crystal & symmetry & functional & ωp [eV] & Fermi-surface rms of the electron group velocity [×10⁶ m/s] & spin-summed density of states at the Fermi energy [per eV per atom] & EPC constant λ & electron-phonon coupling parameter for transport & phonon energy ħω where cumulative λtr(ω) reaches λtr/2 [meV] \\
\hline
Ti₃SiC & Cmcm & DFT-r2SCAN & 3.9 & 0.35 & 0.64 & 0.39 & 0.43 & 30 \\